Calculated properties

| formula | symmetry | system | theory | remark | r2SCAN energy of CH4 fragments coadsorbed on neighboring sites [eV] |
|---|---|---|---|---|---|
| hexagonal AlBeLa3O7 | P6_3, No. 173 | (11-20) face | r²SCAN | on (11−20), C next to La, H to O | 0.70 |